Relaxed structures from a DFT study of Cd on Al's site in GaAl3P4 (P-43m)

They can include metastable forms and reference structures, such as a clean host or a free molecule. Learned potentials proposed many of the starting structures, and made any amorphous part.

A periodic cell (Al17CdGa6P24, charge -1), relaxed in r2SCAN:
48
Lattice="-5.4726 -5.4726 5.4726 -5.4726 5.4726 5.4726 -5.4726 0 -10.9453" pbc="T T T"
Al -8.224 -0.023 -8.186
P -6.922 1.271 -6.756
Al -8.202 -2.764 -5.477
Ga -5.5 -0.033 -5.452
Al -8.218 2.708 -5.468
P -9.498 -4.201 -4.189
P -6.857 -1.393 -4.071
P -9.589 1.367 -4.091
P -4.102 1.357 -4.107
Cd -10.946 -2.741 -2.737
Al -5.484 -2.735 -2.711
Al -8.201 0.018 -2.713
Al -2.738 0.001 -2.736
Al -10.948 2.731 -2.737
P -6.855 -4.108 -1.363
P -4.107 -1.365 -1.364
P -12.304 1.367 -1.382
P -6.822 1.394 -1.365
P -9.579 4.102 -1.372
P -9.491 -1.284 -1.281
Al -8.203 -2.718 0.019
Ga -10.928 0.015 0.011
Ga -5.473 0.003 0.006
Al -8.213 2.745 -0.003
P -12.301 -1.388 1.357
P -6.835 -1.36 1.395
P -1.37 -1.369 1.37
P -9.581 1.399 1.389
P -4.094 1.364 1.364
P -6.841 4.109 1.364
Al -10.936 -2.735 2.718
Al -13.67 -0.022 2.714
Al -8.212 0.02 2.737
Al -5.464 2.739 2.712
Al -5.486 -2.736 2.755
P -6.848 -4.115 4.108
P -9.587 -1.363 4.08
P -4.12 -1.389 4.116
P -6.841 1.401 4.082
P -4.089 4.079 4.073
Ga -5.448 5.441 5.449
Al -8.219 -2.717 5.456
Ga -10.948 0.004 5.466
Ga -5.491 0.018 5.459
Al -8.208 2.744 5.476
P -6.926 -1.282 6.753
P -9.599 1.392 6.839
Al -8.219 0.017 8.185

A periodic cell (Al17CdGa6P24, charge +1, atomic moments summing to 1.1 μB), relaxed in r2SCAN:
48
Lattice="-5.4726 -5.4726 5.4726 -5.4726 5.4726 5.4726 -5.4726 0 -10.9453" pbc="T T T"
P -6.842 -1.354 -9.57
P -6.972 1.303 -6.727
Al -8.165 -2.733 -5.513
Ga -10.924 0.007 -5.489
Ga -5.459 -0.01 -5.462
Al -8.254 2.749 -5.432
P -9.451 -4.169 -4.212
P -6.839 -1.383 -4.1
P -9.603 1.367 -4.083
P -4.098 1.359 -4.099
Al -8.174 0.028 -2.765
Cd -10.942 -2.798 -2.746
Al -5.47 -2.738 -2.725
Al -2.736 -0.016 -2.736
Al -5.462 2.722 -2.741
Al -10.946 2.754 -2.737
P -4.104 -1.372 -1.368
P -12.289 1.368 -1.393
P -6.834 1.377 -1.363
P -9.574 4.117 -1.378
P -9.456 -1.264 -1.259
Al -8.176 -2.775 0.028
Ga -10.968 0.015 0.019
Ga -5.474 -0.011 -0.003
Al -8.21 2.747 -0.011
P -12.3 -1.384 1.373
P -6.842 -1.359 1.38
P -9.566 1.383 1.374
P -4.12 1.358 1.366
P -6.84 4.099 1.369
Al -5.489 -2.745 2.74
Al -13.652 -0.011 2.739
Al -8.212 0.004 2.738
Al -2.764 -0.012 2.73
Al -5.478 2.731 2.727
P -6.85 -4.11 4.101
P -9.582 -1.364 4.093
P -4.117 -1.385 4.104
P -12.301 1.361 4.107
P -6.853 1.379 4.105
P -4.111 4.09 4.096
Al -8.246 -2.773 5.446
Ga -10.946 -0.009 5.474
Al -8.21 2.747 5.485
Ga -5.483 5.464 5.457
P -6.973 -1.264 6.743
P -9.593 1.385 6.835
Al -8.252 0.035 8.233

A periodic cell (Al17CdGa6P24, charge +3), relaxed in r2SCAN with forces of up to 0.16 eV/Å left:
48
Lattice="-5.4726 -5.4726 5.4726 -5.4726 5.4726 5.4726 -5.4726 0 -10.9453" pbc="T T T"
P -7.003 1.349 -6.713
Al -8.133 -2.719 -5.57
Ga -5.457 0.005 -5.472
Al -8.293 2.768 -5.401
P -9.438 -4.12 -4.25
P -6.839 -1.386 -4.121
P -9.631 1.346 -4.079
P -4.106 1.352 -4.094
Cd -10.948 -2.839 -2.754
Al -8.19 -0.008 -2.786
Al -2.745 -0.042 -2.743
Al -5.479 2.698 -2.742
Al -10.952 2.764 -2.747
P -4.114 -1.387 -1.375
P -12.271 1.344 -1.422
P -6.857 1.358 -1.371
P -9.588 4.137 -1.39
P -9.459 -1.311 -1.26
Al -8.171 -2.813 0.034
Ga -10.972 -0.018 0.001
Ga -5.485 -0.031 -0.019
Ga -0.039 0.006 -0.025
Al -8.229 2.737 -0.032
P -12.308 -1.375 1.378
P -6.847 -1.362 1.367
P -1.375 -1.333 1.374
P -9.569 1.372 1.365
P -4.15 1.353 1.353
P -6.852 4.085 1.361
Al -5.493 -2.766 2.719
Al -13.663 0.007 2.74
Al -8.225 -0.025 2.73
Al -2.774 0.006 2.715
Al -10.947 2.721 2.737
Al -5.496 2.72 2.725
P -6.861 -4.111 4.079
P -9.603 -1.369 4.091
P -4.128 -1.382 4.081
P -12.296 1.356 4.105
P -6.873 1.367 4.099
P -4.128 4.092 4.099
Al -8.271 -2.813 5.426
Ga -10.958 -0.026 5.473
Ga -5.456 -0.024 5.452
Al -8.208 2.738 5.49
P -6.992 -1.3 6.714
P -9.592 1.37 6.823
Al -8.254 0.005 8.229

A periodic cell (Al17CdGa6P24, atomic moments summing to 0.5 μB), relaxed in r2SCAN:
48
Lattice="-5.4726 -5.4726 5.4726 -5.4726 5.4726 5.4726 -5.4726 0 -10.9453" pbc="T T T"
P -6.94 1.266 -6.765
Al -8.204 -2.751 -5.477
Ga -5.487 -0.032 -5.464
Al -8.216 2.719 -5.469
Ga -10.935 5.443 -5.481
P -9.479 -4.206 -4.178
P -6.85 -1.389 -4.085
P -9.585 1.382 -4.091
P -4.099 1.355 -4.113
Cd -10.948 -2.776 -2.738
Al -5.485 -2.739 -2.721
Al -8.168 0.048 -2.746
Al -2.738 -0.006 -2.736
Al -10.948 2.742 -2.737
P -4.109 -1.369 -1.373
P -12.309 1.383 -1.381
P -6.814 1.398 -1.364
P -9.573 4.1 -1.371
P -9.479 -1.239 -1.301
Al -8.206 -2.752 -0.007
Ga -10.96 0.027 0.009
Ga -5.471 -0.004 -0.001
Al -8.207 2.744 -0.002
P -12.286 -1.395 1.359
P -6.855 -1.358 1.372
P -1.376 -1.371 1.37
P -9.574 1.391 1.381
P -4.105 1.352 1.373
P -6.838 4.105 1.372
Al -10.914 -2.74 2.728
Al -5.509 -2.741 2.745
Al -13.654 -0.041 2.722
Al -8.211 0.015 2.737
Al -5.464 2.735 2.722
Al -2.766 -0.04 2.753
P -6.851 -4.116 4.115
P -9.567 -1.361 4.1
P -4.136 -1.396 4.114
P -12.315 1.352 4.101
P -6.845 1.392 4.092
P -4.097 4.085 4.086
Al -8.214 -2.747 5.482
Ga -10.948 -0.005 5.472
Ga -5.462 0.027 5.462
Al -8.214 2.743 5.475
P -6.936 -1.239 6.776
P -9.609 1.398 6.836
Al -8.252 0.048 8.215

A periodic cell (Al17CdGa6P24, charge +2, atomic moments summing to 1.6 μB), relaxed in r2SCAN:
48
Lattice="-5.4726 -5.4726 5.4726 -5.4726 5.4726 5.4726 -5.4726 0 -10.9453" pbc="T T T"
P -6.956 1.239 -6.726
Al -8.168 -2.713 -5.513
Ga -5.412 -0.03 -5.453
Al -8.241 2.755 -5.451
P -9.456 -4.229 -4.236
P -6.832 -1.382 -4.102
P -9.588 1.361 -4.1
Al -8.165 0.032 -2.771
Cd -10.941 -2.74 -2.75
Al -2.733 -0.016 -2.747
Al -10.944 2.742 -2.745
Al -5.46 2.723 -2.742
P -4.098 -1.367 -1.377
P -12.299 1.361 -1.388
P -6.826 1.375 -1.367
P -9.567 4.09 -1.379
P -9.454 -1.269 -1.262
Al -8.162 -2.774 0.026
Ga -10.963 0.026 0.019
Ga -5.471 -0.015 -0.015
Al -8.196 2.735 -0.009
P -9.565 -4.105 1.37
P -12.297 -1.384 1.357
P -6.828 -1.358 1.371
P -9.556 1.38 1.37
P -4.113 1.367 1.356
P -6.84 4.104 1.361
Al -5.476 -2.748 2.72
Al -8.205 -0.006 2.726
Al -2.762 -0.03 2.684
Al -10.928 2.728 2.741
Al -5.485 2.73 2.712
Al -13.644 -0.031 2.763
P -6.845 -4.104 4.081
P -9.584 -1.359 4.079
P -4.111 -1.383 4.095
P -12.295 1.365 4.098
P -6.852 1.377 4.085
P -4.101 4.088 4.082
Al -8.247 -2.772 5.424
Ga -5.441 0.027 5.429
Ga -5.52 5.445 5.427
Ga -10.943 -0.018 5.468
Al -8.213 2.732 5.461
P -6.957 -1.265 6.71
P -9.588 1.376 6.818
P -6.841 4.092 6.828
Al -8.244 0.033 8.218

A periodic cell (Al17CdGa6P24, atomic moments summing to 0.5 μB), relaxed in r2SCAN:
48
Lattice="-5.4726 -5.4726 5.4726 -5.4726 5.4726 5.4726 -5.4726 0 -10.9453" pbc="T T T"
P -9.563 -1.431 -6.839
P -6.928 1.254 -6.722
Al -8.148 -2.795 -5.51
Ga -5.457 -0.065 -5.452
Al -8.244 2.682 -5.441
P -9.448 -4.224 -4.215
P -6.822 -1.442 -4.088
P -9.595 1.299 -4.083
P -4.086 1.306 -4.096
P -12.296 4.068 -4.101
Cd -10.939 -2.794 -2.758
Al -5.468 2.676 -2.756
Al -8.187 -0.056 -2.742
Al -2.72 -0.062 -2.739
Al -10.935 2.693 -2.737
P -4.086 -1.421 -1.365
P -12.28 1.299 -1.4
P -6.828 1.318 -1.373
P -9.565 4.063 -1.377
P -9.455 -1.37 -1.249
Ga -10.935 -0.052 0.011
Ga -5.458 -0.052 -0.002
Al -8.2 2.69 -0.014
Al -8.153 -2.801 0.051
P -12.306 -1.432 1.362
P -6.808 -1.411 1.395
P -9.558 1.33 1.374
P -4.092 1.32 1.357
P -6.829 4.051 1.355
Al -5.456 -2.791 2.745
Al -13.647 -0.052 2.736
Al -8.199 -0.048 2.735
Al -2.735 -0.048 2.734
Al -5.465 2.684 2.717
Al -10.926 2.68 2.755
P -6.836 -4.157 4.093
P -9.59 -1.42 4.068
P -12.296 1.318 4.114
P -6.834 1.334 4.088
P -4.091 4.037 4.081
Al -8.235 -2.785 5.423
Ga -5.457 5.418 5.444
Ga -10.927 -0.053 5.466
Ga -5.469 -0.053 5.451
Al -8.19 2.693 5.479
P -6.937 -1.363 6.729
P -9.571 1.33 6.837
Al -8.212 -0.047 8.188

A periodic cell (Al35CdGa12P48, charge -1), relaxed in r2SCAN:
96
Lattice="5.4726 10.9453 5.4726 5.4726 5.4726 -10.9453 -5.4726 10.9453 -5.4726" pbc="T T T"
Al 0.002 13.689 -13.681
Al 2.747 21.897 -13.66
P 1.367 15.056 -12.313
P 4.091 17.784 -12.319
Ga 5.447 10.953 -10.958
Al 2.729 13.683 -10.952
Ga 0.005 10.943 -10.948
Al -2.737 13.675 -10.939
Ga -0.028 16.405 -10.933
Al 2.743 19.171 -10.935
P 4.025 9.65 -9.658
P 1.36 12.329 -9.582
P -1.377 15.029 -9.553
P 4.104 15.044 -9.578
P 1.368 17.783 -9.58
P 6.84 17.778 -9.569
P 4.118 20.522 -9.563
Al 0.015 8.2 -8.209
Cd 5.474 8.205 -8.209
Al -2.722 10.937 -8.215
Al 2.727 10.947 -8.232
Al 0.002 13.672 -8.216
Al 5.472 13.669 -8.21
Al 2.73 16.412 -8.216
Al 5.473 19.154 -8.21
Al 2.737 21.888 -8.207
P -1.345 12.306 -6.863
P 4.104 17.779 -6.851
P 6.829 20.517 -6.857
P 4.017 6.758 -6.765
P 1.379 9.569 -6.841
P 6.921 9.656 -6.759
P 4.1 12.307 -6.844
P 1.368 15.04 -6.847
P 6.839 15.043 -6.843
P 9.576 17.779 -6.84
P 1.366 20.516 -6.843
P 4.103 23.261 -6.844
Ga 0.001 5.472 -5.461
Al 2.725 8.178 -5.458
Ga 0.005 10.936 -5.479
Ga 5.495 10.956 -5.458
Al -2.723 13.65 -5.487
Al 2.737 13.671 -5.478
Al 8.216 13.685 -5.465
Ga -0.003 16.407 -5.476
Ga 5.476 16.416 -5.467
Al 2.742 19.146 -5.48
Al 8.204 19.167 -5.482
P -4.02 12.229 -4.186
P 1.358 6.833 -4.073
P -1.347 9.555 -4.113
P 4.102 9.573 -4.109
P 1.371 12.31 -4.101
P 6.844 12.337 -4.078
P -1.376 15.045 -4.108
P 4.1 15.04 -4.103
P 9.582 15.055 -4.107
P 1.374 17.778 -4.115
P 6.853 17.778 -4.102
P 4.112 20.509 -4.11
Al -2.726 10.924 -2.762
Al 0 2.728 -2.726
Al 2.728 5.455 -2.726
Al -0.006 8.2 -2.736
Al 5.47 8.203 -2.745
Al 2.733 10.928 -2.739
Al -0.011 13.674 -2.74
Al 5.461 13.676 -2.721
Al 2.735 16.409 -2.738
Al 8.197 16.392 -2.712
Al 0.016 19.148 -2.748
P 1.366 4.096 -1.358
P 4.1 6.839 -1.373
P -1.382 6.86 -1.388
P 1.363 9.568 -1.369
P 4.086 12.307 -1.37
P 1.365 15.041 -1.373
P 6.816 15.027 -1.355
P -1.352 17.809 -1.374
P 4.105 17.78 -1.376
P 1.387 20.498 -1.399
Al 2.73 8.198 0.001
Ga -0.006 10.946 -0.006
Ga 5.47 10.943 -0.001
Al 2.729 13.675 0.006
Ga -0.001 16.419 -0.001
Al 2.743 19.146 -0.004
Ga 0.032 21.872 -0.018
P 1.369 6.833 1.368
P 4.105 9.567 1.364
P 6.841 12.307 1.372
P 4.102 15.039 1.371
P 1.371 17.787 1.371
Al 2.743 10.936 2.741
Al 2.735 16.412 2.736

A periodic cell (Al35CdGa12P48, charge +1, atomic moments summing to 1.1 μB), relaxed in r2SCAN:
96
Lattice="5.4726 10.9453 5.4726 5.4726 5.4726 -10.9453 -5.4726 10.9453 -5.4726" pbc="T T T"
Al -0.002 13.685 -13.685
P 1.367 15.048 -12.314
Ga -0.003 10.953 -10.95
Al 2.735 13.69 -10.947
Ga 0.004 16.403 -10.922
Al 2.771 19.145 -10.909
P 4.018 9.655 -9.665
P 1.352 12.335 -9.582
P 6.838 12.312 -9.576
P -1.384 15.035 -9.561
P 4.106 15.048 -9.574
P 1.371 17.78 -9.565
P 4.125 20.531 -9.556
Al -0.003 8.214 -8.213
Cd 5.466 8.233 -8.222
Al 2.712 10.966 -8.225
Al 0.002 13.694 -8.206
Al 5.473 13.682 -8.21
Al 2.741 16.414 -8.203
Al 5.476 19.148 -8.21
Al 0.002 19.153 -8.207
Al 2.733 21.889 -8.207
P -1.358 12.303 -6.859
P 6.822 20.533 -6.865
P 1.369 9.576 -6.847
P 4.103 12.311 -6.848
P 1.374 15.047 -6.838
P 6.84 15.054 -6.844
P 4.104 17.787 -6.841
P 1.366 20.522 -6.841
P 4.101 23.265 -6.848
P 4.02 6.75 -6.739
P 6.95 9.648 -6.731
Al 2.713 8.221 -5.452
Ga 0.003 10.951 -5.474
Ga 5.462 10.959 -5.462
Al -2.715 13.693 -5.498
Al 2.737 13.679 -5.473
Al 8.202 13.687 -5.48
Ga 0.003 16.422 -5.476
Ga 5.472 16.421 -5.473
Al 2.736 19.156 -5.477
Al 8.182 19.176 -5.502
P -4.001 12.222 -4.189
P 1.355 6.829 -4.091
P -1.351 9.561 -4.119
P 4.103 9.576 -4.099
P 1.371 12.313 -4.105
P 6.847 12.327 -4.093
P -1.362 15.047 -4.108
P 4.102 15.051 -4.108
P 9.576 15.051 -4.108
P 1.374 17.785 -4.11
P 6.842 17.796 -4.109
P 4.104 20.523 -4.111
Al 0 19.153 -2.754
Al -0.002 2.741 -2.741
Al 2.736 5.476 -2.731
Al 0.006 8.221 -2.735
Al -2.709 10.925 -2.733
Al 2.734 10.947 -2.736
Al 0.003 13.681 -2.736
Al 5.455 13.682 -2.738
Al -2.722 16.428 -2.749
Al 2.733 16.417 -2.738
Al 8.188 16.41 -2.748
Al 2.735 21.893 -2.749
P 1.362 4.105 -1.367
P 4.101 6.843 -1.368
P -1.377 6.863 -1.389
P 1.373 9.578 -1.364
P -1.361 12.312 -1.368
P 4.097 12.314 -1.367
P 1.369 15.049 -1.371
P 6.825 15.04 -1.366
P -1.362 17.799 -1.368
P 4.101 17.79 -1.378
P 1.373 20.511 -1.387
Ga -0.014 5.5 -0.025
Al 2.736 8.208 0
Ga 0.003 10.945 0.004
Ga 5.472 10.949 -0.003
Al 2.734 13.684 0
Al 8.206 13.68 -0.006
Ga 0.001 16.419 -0.005
Ga 5.463 16.424 -0.003
Al 2.734 19.154 -0.003
P 4.102 9.577 1.365
P 1.374 12.312 1.369
P 6.837 12.318 1.367
P 4.101 15.051 1.366
P 1.366 17.792 1.366
Al 2.738 10.945 2.734
Al 2.734 16.424 2.729
P 4.1 12.321 4.1
Ga 5.465 10.941 5.452

A periodic cell (Al35CdGa12P48, atomic moments summing to 0.5 μB), relaxed in r2SCAN:
96
Lattice="5.4726 10.9453 5.4726 5.4726 5.4726 -10.9453 -5.4726 10.9453 -5.4726" pbc="T T T"
Al -0.002 13.687 -13.685
Al 2.741 21.903 -13.659
P 1.369 15.042 -12.314
P 4.094 17.782 -12.317
Ga 0 10.95 -10.951
Ga 5.45 10.972 -10.952
Al 2.736 13.684 -10.945
Ga -0.006 16.398 -10.932
Ga 5.47 16.422 -10.945
Al 2.749 19.17 -10.931
P 4.021 9.647 -9.659
P 1.351 12.331 -9.578
P -1.383 15.03 -9.556
P 4.105 15.046 -9.576
P 1.368 17.78 -9.579
P 6.842 17.785 -9.571
P 4.117 20.526 -9.565
Al 0.006 8.207 -8.215
Cd 5.481 8.235 -8.216
Al 2.731 10.966 -8.231
Al -0.006 13.682 -8.204
Al 5.473 13.676 -8.207
Al 2.734 16.414 -8.211
Al 0.003 19.15 -8.212
Al 5.47 19.158 -8.211
Al 2.738 21.891 -8.208
P 1.378 9.58 -6.856
P 6.826 20.524 -6.861
P 4.024 6.735 -6.766
P 6.918 9.649 -6.752
P -1.367 12.308 -6.843
P 4.104 12.314 -6.84
P 1.369 15.041 -6.844
P 6.841 15.047 -6.842
P 4.102 17.785 -6.85
P 1.367 20.52 -6.842
P 4.1 23.266 -6.845
Ga -0.001 5.481 -5.47
Al 2.74 8.216 -5.473
Ga 0.006 10.942 -5.475
Ga 5.5 10.973 -5.459
Al -2.741 13.678 -5.47
Al 2.739 13.678 -5.472
Al 8.211 13.681 -5.475
Ga -0.006 16.407 -5.473
Ga 5.472 16.419 -5.473
Al 2.737 19.15 -5.478
Al 8.196 19.171 -5.491
P -4.034 12.2 -4.18
P 1.373 6.837 -4.094
P -1.349 9.555 -4.12
P 4.118 9.578 -4.11
P 1.374 12.31 -4.101
P 6.848 12.341 -4.076
P -1.379 15.047 -4.094
P 4.105 15.047 -4.103
P 9.576 15.047 -4.113
P 1.37 17.776 -4.116
P 6.847 17.783 -4.108
P 4.107 20.518 -4.111
Al 0.011 19.147 -2.752
Al 2.732 5.466 -2.726
Al 0.007 8.213 -2.743
Al -2.717 10.918 -2.748
Al 2.737 10.93 -2.741
Al -0.006 13.674 -2.736
Al 5.459 13.679 -2.726
Al 2.731 16.411 -2.739
Al 8.191 16.393 -2.737
Al 2.741 21.891 -2.747
P 1.353 4.104 -1.357
P 4.101 6.84 -1.368
P -1.375 6.863 -1.393
P 1.365 9.573 -1.366
P 4.087 12.308 -1.37
P 1.363 15.045 -1.372
P 6.817 15.035 -1.36
P -1.354 17.805 -1.375
P 4.104 17.783 -1.382
P 1.383 20.499 -1.403
Al 2.735 8.207 0.003
Ga 5.468 10.945 -0.005
Al 2.73 13.681 0.002
Al 8.203 13.679 -0.002
Ga -0.001 16.423 -0.002
Al 2.737 19.148 -0.009
Ga 0.013 21.864 -0.028
P 1.37 6.84 1.371
P 4.107 9.572 1.369
P 6.834 12.313 1.37
P 4.1 15.051 1.366
P 1.369 17.792 1.367
Al 2.739 10.941 2.737
Al 5.467 13.683 2.738
Al 2.731 16.421 2.733
P 4.103 12.31 4.102

A periodic cell (Al17CdGa6P24, charge +1, net moment 2 μB), relaxed in HSE06:
48
Lattice="-5.4726 -5.4726 5.4726 -5.4726 5.4726 5.4726 -5.4726 0 -10.9453" pbc="T T T"
P -6.843 -1.354 -9.568
P -6.973 1.313 -6.73
Al -8.162 -2.732 -5.515
Ga -10.913 0.015 -5.495
Ga -5.46 -0.008 -5.465
Al -8.258 2.754 -5.43
P -9.452 -4.159 -4.209
P -6.835 -1.386 -4.1
P -9.601 1.369 -4.079
P -4.097 1.354 -4.099
Al -8.168 0.03 -2.772
Cd -10.941 -2.813 -2.749
Al -5.472 -2.739 -2.72
Al -2.734 -0.016 -2.735
Al -5.453 2.723 -2.74
Al -10.946 2.756 -2.737
P -4.099 -1.377 -1.368
P -12.288 1.369 -1.398
P -6.834 1.381 -1.368
P -9.574 4.116 -1.379
P -9.451 -1.253 -1.251
Al -8.174 -2.782 0.031
Ga -10.979 0.021 0.027
Ga -5.474 -0.009 -0.011
Al -8.214 2.744 -0.011
P -12.299 -1.391 1.378
P -6.843 -1.357 1.374
P -9.568 1.383 1.378
P -4.118 1.355 1.367
P -6.845 4.094 1.368
Al -5.496 -2.743 2.739
Al -13.657 -0.012 2.733
Al -8.213 0 2.737
Al -2.763 -0.012 2.732
Al -5.479 2.728 2.723
P -6.847 -4.114 4.102
P -9.582 -1.361 4.099
P -4.117 -1.391 4.101
P -12.306 1.356 4.103
P -6.856 1.376 4.102
P -4.116 4.086 4.093
Al -8.247 -2.78 5.443
Ga -10.948 -0.005 5.481
Al -8.207 2.746 5.487
Ga -5.479 5.465 5.461
P -6.978 -1.254 6.735
P -9.592 1.388 6.842
Al -8.258 0.038 8.24

A periodic cell (Al17CdGa6P24, net moment 1 μB), relaxed in HSE06:
48
Lattice="-5.4726 -5.4726 5.4726 -5.4726 5.4726 5.4726 -5.4726 0 -10.9453" pbc="T T T"
Al -8.202 -0.058 -8.188
P -6.897 1.241 -6.726
Al -8.172 -2.794 -5.504
Al -8.225 2.67 -5.461
Ga -10.914 5.414 -5.48
Ga -5.466 -0.085 -5.446
P -9.436 -4.22 -4.169
P -6.828 -1.458 -4.088
P -9.592 1.313 -4.103
P -4.082 1.289 -4.092
P -12.298 4.064 -4.098
Cd -11 -2.839 -2.799
Al -8.17 -0.028 -2.783
Al -2.709 -0.063 -2.725
Al -10.93 2.689 -2.744
Al -5.442 2.675 -2.749
P -4.089 -1.427 -1.369
P -12.295 1.317 -1.406
P -6.822 1.32 -1.374
P -9.565 4.049 -1.374
P -9.434 -1.321 -1.249
Al -8.162 -2.838 0.036
Ga -5.451 -0.052 0
Ga -10.983 -0.039 0.012
Al -8.2 2.686 -0.015
P -12.298 -1.456 1.368
P -6.83 -1.413 1.378
P -9.566 1.325 1.366
P -4.077 1.315 1.363
P -6.831 4.05 1.356
Al -13.644 -0.083 2.733
Al -8.203 -0.043 2.733
Al -5.455 2.69 2.707
Al -5.473 -2.788 2.75
Al -10.936 2.674 2.756
P -6.831 -4.158 4.115
P -9.573 -1.42 4.08
P -4.109 -1.431 4.108
P -12.296 1.297 4.103
P -6.839 1.354 4.066
P -4.083 4.039 4.075
Ga -5.489 -0.024 5.433
Al -8.204 -2.767 5.46
Ga -10.924 -0.056 5.473
Al -8.191 2.695 5.478
P -6.904 -1.319 6.761
P -9.588 1.35 6.837
Al -8.225 -0.026 8.179

A periodic cell (Al17CdGa6P24, charge -1), relaxed in HSE06:
48
Lattice="-5.4726 -5.4726 5.4726 -5.4726 5.4726 5.4726 -5.4726 0 -10.9453" pbc="T T T"
Al -8.223 -0.025 -8.181
P -6.92 1.282 -6.764
Al -8.198 -2.767 -5.477
Ga -5.509 -0.031 -5.451
Al -8.223 2.707 -5.467
Ga -10.911 5.441 -5.495
P -9.5 -4.191 -4.181
P -6.858 -1.4 -4.064
P -9.593 1.365 -4.088
P -4.098 1.353 -4.115
Cd -10.947 -2.741 -2.738
Al -5.486 -2.736 -2.7
Al -8.203 0.017 -2.711
Al -2.739 0.001 -2.736
Al -10.946 2.736 -2.737
P -6.866 -4.11 -1.362
P -4.106 -1.362 -1.357
P -12.3 1.367 -1.386
P -6.82 1.398 -1.373
P -9.579 4.107 -1.367
P -9.501 -1.291 -1.289
Al -8.204 -2.712 0.017
Ga -10.926 0.017 0.013
Ga -5.476 0.01 0.008
Al -8.214 2.741 -0.004
P -12.298 -1.394 1.353
P -6.832 -1.363 1.397
P -1.368 -1.365 1.369
P -9.582 1.405 1.397
P -4.083 1.363 1.363
P -6.844 4.112 1.358
Al -10.929 -2.737 2.711
Al -13.67 -0.026 2.708
Al -8.209 0.021 2.736
Al -5.465 2.736 2.7
Al -5.491 -2.738 2.762
P -6.85 -4.12 4.115
P -9.587 -1.362 4.076
P -4.12 -1.395 4.12
P -6.84 1.406 4.077
P -4.091 4.072 4.064
Al -8.217 -2.712 5.455
Ga -10.946 0.009 5.464
Ga -5.494 0.016 5.457
Al -8.207 2.742 5.479
P -6.921 -1.29 6.76
P -9.601 1.396 6.846
Al -8.218 0.017 8.184

A periodic cell (Al17CdGa6P24, charge +2, net moment 3 μB), relaxed in HSE06:
48
Lattice="-5.4726 -5.4726 5.4726 -5.4726 5.4726 5.4726 -5.4726 0 -10.9453" pbc="T T T"
P -6.964 1.234 -6.721
Al -8.166 -2.704 -5.52
Ga -5.408 -0.035 -5.45
Al -8.243 2.764 -5.444
P -9.449 -4.235 -4.243
P -6.834 -1.385 -4.101
P -9.586 1.361 -4.101
Al -8.16 0.037 -2.777
Cd -10.941 -2.736 -2.749
Al -2.73 -0.018 -2.747
Al -10.941 2.743 -2.746
Al -5.456 2.724 -2.741
P -4.092 -1.371 -1.378
P -12.298 1.364 -1.39
P -6.825 1.376 -1.369
P -9.566 4.085 -1.378
P -9.447 -1.257 -1.255
Al -8.163 -2.78 0.03
Ga -10.969 0.033 0.026
Ga -5.467 -0.015 -0.02
Al -8.197 2.73 -0.008
P -9.565 -4.109 1.373
P -12.295 -1.383 1.362
P -6.829 -1.357 1.367
P -9.557 1.38 1.374
P -4.114 1.367 1.356
P -6.841 4.1 1.356
Al -5.481 -2.747 2.717
Al -8.206 -0.008 2.725
Al -2.765 -0.033 2.678
Al -10.927 2.73 2.746
Al -5.486 2.731 2.708
Al -13.644 -0.036 2.77
P -6.843 -4.106 4.081
P -9.582 -1.36 4.083
P -4.113 -1.383 4.09
P -12.299 1.365 4.095
P -6.854 1.377 4.08
P -4.102 4.085 4.081
Al -8.246 -2.779 5.422
Ga -5.437 0.033 5.423
Ga -5.528 5.436 5.427
Ga -10.944 -0.014 5.467
Al -8.213 2.73 5.46
P -6.964 -1.254 6.706
P -9.586 1.377 6.82
P -6.844 4.084 6.831
Al -8.249 0.038 8.227

A periodic cell (Al17CdGa6P24, charge +1, net moment 2 μB), relaxed in DD-RSH-CAM:
48
Lattice="-5.4726 -5.4726 5.4726 -5.4726 5.4726 5.4726 -5.4726 0 -10.9453" pbc="T T T"
P -6.846 -1.357 -9.566
P -6.988 1.307 -6.728
Al -8.158 -2.732 -5.518
Ga -10.913 0.015 -5.496
Ga -5.46 -0.008 -5.465
Al -8.261 2.753 -5.428
P -9.437 -4.164 -4.21
P -6.838 -1.389 -4.098
P -9.599 1.37 -4.074
P -4.093 1.355 -4.096
Al -8.163 0.034 -2.772
Cd -10.942 -2.806 -2.748
Al -5.472 -2.739 -2.72
Al -2.734 -0.017 -2.735
Al -10.946 2.758 -2.737
P -4.097 -1.38 -1.371
P -12.289 1.371 -1.403
P -6.834 1.386 -1.37
P -9.571 4.113 -1.381
P -9.434 -1.248 -1.246
Al -8.169 -2.782 0.034
Ga -10.979 0.021 0.027
Ga -5.474 -0.009 -0.011
Al -8.213 2.744 -0.012
P -12.301 -1.396 1.379
P -6.843 -1.359 1.379
P -9.564 1.386 1.381
P -4.117 1.357 1.369
P -6.848 4.091 1.371
Al -10.925 -2.75 2.73
Al -5.497 -2.744 2.741
Al -13.652 -0.016 2.735
Al -8.213 0.001 2.737
Al -2.768 -0.017 2.731
Al -5.479 2.728 2.723
P -6.851 -4.112 4.1
P -9.582 -1.363 4.094
P -4.116 -1.397 4.1
P -12.308 1.358 4.101
P -6.859 1.38 4.099
P -4.113 4.084 4.091
Al -8.252 -2.78 5.44
Ga -10.948 -0.006 5.481
Al -8.207 2.746 5.487
Ga -5.479 5.465 5.461
P -6.994 -1.25 6.729
P -9.592 1.393 6.843
Al -8.262 0.041 8.239
